Compound & System & Method & Remark & ε(+2/+1) above EV of bixbyite In₂O₃ [eV] & ε(+1/0) above EV of bixbyite In₂O₃ [eV] \\
\hline
an O vacancy with 2 N in place of 2 O beside it near the interface of amorphous Al2O3 on bixbyite In2O3(001) & 0.1 Å into the amorphous Al2O3 from interface 1 & TASK & one site in one model; a metastable level in HSE06; includes a wider rearrangement of the stack; the same calculation in HSE06 missed its lab check & 0.71 & 1.07 \\